Computed values

Crystal & Case & Method & Remark & Fluorine–carbon separation in the transition state for the bond that breaks [angstrom] \\
\hline
bare rutile GeO2(110) & etch step CHF3(g) → CHF2 (on 1 O) + F (on 1 Ge) (CHF3 breaking its C-F bond), 1.07 nm² cell & r2SCAN+rVV10 & sensitive to the slab's thickness & 2.34 \\